Formula  Symmetry  Functional  Result
orthorhombic Ba<sub>2</sub>ScGaO<sub>5</sub>  Imma  r2SCAN  conduction-band effective mass along b 0.37 m₀; electron mass parallel to the c-axis 0.79 m₀; electron m* (∥ a) 0.92 m₀
β-selenious anhydride  -  r2SCAN+rVV10  conduction-band density-of-states effective mass 3.1 m₀; conduction band effective density of states N<sub>c</sub> at 300 K 1.4e+20 per cm³; energy separation between the two lowest conduction bands 0.00 eV; m<sub>h</sub>* 2.8 m₀; density-of-states mass m<sub>d</sub>* for holes 2.9 m₀; effective DOS N<sub>v</sub> (T = 300 K) 1.3e+20 per cm³